Task: estimate the DFT-r2SCAN result for TiCr2NbO8 [Cmmm] (on the lattice of TiRu2NbO8).
Answer: density of electronic states g(E) within roughly 0.4 eV on either side of the Fermi level 0.219 states/eV per atom, near-EF spin polarization 99.99 % and highest spin magnetic moment among all atomic sites 2.159 μ_B